Calculated properties

## cyclo[CH2CH2CH2CHCH] on the Al-terminated D0₂₃-ZrAl3 (110) facet
optB88-vdW//rev-vdW-DF2 results
remark: the same calculation in rev-vdW-DF2 missed its lab check on binding energies
harmonic free energy of adsorption at 10 Pa and 200 °C: 0.25 eV
harmonic free energy of adsorption at 10 Pa and 300 °C: 0.52 eV
harmonic free energy of adsorption at 10 Pa and 400 °C: 0.79 eV

## alpha-quartz SiO2, copper in an interstitial position adjacent to oxygen-site carbon, spin magnetic moments of 1 and 2 μB in charge states +2 and +1, respectively
HSE06 results
remark: may be a broken-symmetry spin state; the spin is unsure; one vibration describes it poorly; such barriers missed their lab check, and real ones can be far lower
classical hole capture barrier at charge +1 from the configuration coordinate diagram: 0.01 eV
Marcus-theory energy barrier to hole capture, initial charge +1: 0.00 eV

## 1T-HfS2 in #164, hafnium-site platinum
DD-RSH-CAM results
maximum stable charge state: 0.00 e

## HfO2 in #29, oxygen-site nitrogen, at the O site with 4 Hf neighbors (average distance 2.18 Å), spin moment 0 μB in the +7 charge state and 1 μB in the +6 charge state
HISS results
remark: it has rearranged away from the named sites; one charge is never the lowest (negative U); an unsure charge correction; a lower structure may be missing
mass-weighted displacement ΔQ between charge states +7 and +6: 7.62 amu^½ Å
largest atomic displacement between the +7 and +6 charge states: 0.82 Å

## wurtzite AlN in P63mc, Ga on Al's site next to a vacancy of N, charge -2, spin 1/2, about Cs symmetry, nucleus: Al with 4 N at 1.88 to 1.91 Å, 3.32 Å from the atom with the most spin, mean of 2 alike
PBEsol on HSE06 geometries results
remark: the isotropic part lacks core polarization
a_iso(²⁷Al): 18.1 MHz
²⁷Al dipolar hyperfine coupling b (A∥ = a_iso + 2b): 1.12 MHz

## amorphous multicomponent oxide with In, Ga and Zn cations in a mole ratio of 2:1:2, O atom (neighbours Ga at 1.85 Å (which has 5 O), Zn at 1.97 Å (4 O), In at 2.20 Å (6 O), In at 2.58 Å (6 O)), defect-free, melt-quenched sample 6, broadened by 1 eV, energy scale aligned to the experimental peak of ZnO
LAK with a full core hole on r2SCAN geometries results
remark: such values missed their lab check; a learned potential made the glass
photon energy at which the O K-edge absorption cross section first reaches 0.25 Mb: 532.05 eV
O K-edge XAS centroid (528–548 eV): 538.60 eV
E_peak (O K-edge XAS, peak 1 of 3): 534.1 eV
absorption peak position E_peak at the O K edge (peak 2 of 3): 537.8 eV
energy of the 3rd of 3 absorption maxima at the oxygen K edge: 542.6 eV

## Si vacancy with added 3 H near the interface of pseudomorphic Si0.75Ge0.25 on Si(001), 3.4 Å deep in Si, measured from interface 1
r2SCAN results
remark: one site in one model; not checked against measurements
ΔE_rxn for passivation at EF = (EC + EV)/2 of Si0.75Ge0.25 (molecular H2 reservoir, negative = exothermic): -2.16 eV

## Si(100)-(2×1), with one Cl on each dimer atom, surface Cl atom (bonded to Si of the adsorbate; 1.7 Å above the adsorbate-free surface's top heavy atom) beside reacted SiF2 (turned into ClF2Si (with Cl from the slab, on Si)), coverage 0.85 per nm²
HSE06 ΔSCF on r2SCAN+rVV10 geometries results
remark: its lab check passed, but had no case like this; other products may be lower
binding energy Eb of the chlorine 2p3/2 level with respect to the vacuum level of the surface without adsorbates (calibrated to one measured line): 205.35 eV

## one Cr atom on free-standing monolayer 1T-ZrS2 with one S vacancy in the upper face
RPBE on r2SCAN+rVV10 geometries results
remark: the same calculation in r2SCAN+rVV10 missed its lab check
energy of the transition state for crossing the sheet, with the free atom as zero: -0.54 eV
energy at the most stable site relative to an adatom on the pristine sheet: 0.00 eV
transition-state energy for passing through the sheet, relative to an adatom on the pristine sheet: 1.93 eV

## OH⁻-induced Si–Si cleavage of Si(SiH3)(OH)2-SiH3 in water (cluster model for Si), microsolvated by 2 extra waters, 1 mol/L etchant, associative route
ωB97M-V/C-PCM//B3LYP-D4 results
remark: this method missed its lab check; the change with temperature is unreliable
log10(k_Eyring/s⁻¹) per bond at 80 °C with 1 mol/L etchant: 6.2

## a-InGaZnO4, reaction Ga-O + CH3OH → Ga-OCH3 + H-O of one molecule with one Ga-O bond, one representative 1.86 Å bond, the attacked gallium having 5 O neighbours and the leaving O having 2 Ga, 1 In and 1 Zn neighbours at 91°, 100° and 158° from the bond
PBE0-D3(BJ) on r2SCAN+rVV10 geometries results
remark: barely checked against measurements; a learned potential made the glass; other bonds change too; probably about 0.2 eV too low, to judge by coupled cluster on molecules; the search is unsure in glasses with a metal; the attacked bond doesn't fully break; includes a lasting rearrangement of the glass
TS energy (relative to the isolated molecule and bare glass): 3.05 eV

## thermal ALD of rhodium on Rh(100) with [RhCl(CO)2]2 as the precursor, followed by O3 and then H2, doses: 10 Pa for 2 s then 100 Pa for 10 s then 100 Pa for 10 s, with 5 s purges
a mean-field microkinetic model on RPBE//rev-vdW-DF2 (worse than guessing on published processes) results
remark: this model missed its lab check; the model has no sink for the precursor's carbon, so any that stays limits growth; saturation is unsure, as dense layers rebuild the surface
T_low of the atomic layer deposition window, scanned from 50 to 400 °C: 50 °C

## bare wurtzite ZnO(10-10), Si atom (in H2ISi; bonded to 2 H and I, and to O of the surface) of reacted SiH2I2 (split into H2ISi (on O and Zn) and I (on Zn)), coverage 0.75 per nm²
HSE06 ΔSCF on r2SCAN+rVV10 geometries results
remark: not checked against measurements; other products may be lower
Si 2p3/2 BE shift relative to gas-phase SiH2I2 (Si bonded to 2 H and 2 I): -0.94 eV

## Ta4N5 in #87, neutral nitrogen-site vacancy, most favorable of the nonequivalent N sites, with pure N as the reference for the removed atom
r2SCAN+rVV10 on rescaled r2SCAN geometries results
remark: not checked against measurements
defect formation enthalpy ΔHf: 2.97 eV

## amorphous In-Ga-Zn oxide (In:Ga:Zn = 5:1:3), O atom (neighbours Zn at 1.89 Å (which has 4 O), Zn at 2.01 Å (4 O), Zn at 2.02 Å (4 O), In at 2.31 Å (5 O); 3.3 Å from the defect) at an O vacancy (charge +2; the missing O was bonded to 2 In and 2 Zn; nearest metals In at 2.1 Å, Zn at 2.4 Å, In at 2.5 Å, Zn at 2.7 Å and Zn at 2.9 Å)
HSE06 on r2SCAN geometries results
remark: such values missed their lab check; a learned potential made the glass; includes a lasting rearrangement of the glass
¹⁷O quadrupolar coupling constant C_Q: 4.45 MHz
asymmetry parameter η of the electric field gradient tensor: 0.63

## reduction half-reaction of [TeO2F(OH)3]²⁻ in aqueous solution, [TeO2F(OH)3]²⁻ + 2 H⁺ + 2 e⁻ → [TeO2F(OH)]²⁻ + 2 H2O
ωB97M-V/SMD//B3LYP-D4 with no outer waters results
remark: this method missed its lab check; the method's mean absolute error on like measurements is 0.49 V
standard-state reduction potential referenced to SHE: 0.99 V